Simulation summary

bare monoclinic-phase HfO2 (-111) substrate, C atom (bonded to 2 C and 2 Co) of intact adsorbed dicobalt hexacarbonyl tert-butylacetylene, adsorption density 0.76 nm⁻²
functional: r2SCAN on r2SCAN+rVV10 geometries
remark: at best metastable, as a reacted form is lower; less sure, as electrons probably drifted into a level that the hole pulls down
Q_Bader of C (final state, incl. core-hole charge): -1.18 e
ΔN_Bader of the adsorbate (core-hole state minus ground state, overestimates charge transfer): 0.14